Calculated properties

At the PBE level, Cr$_{6}$FeNi in Pm$\bar{3}$ shows a near-Fermi-level density of states (DOS, window half-width ≈ 0.2 eV) of 1.373 states/eV per atom, an electron spin polarization in an energy window around E$_{F}$ of 12.58 % and a largest local magnetic moment (spin contribution) of 1.164 μ_B.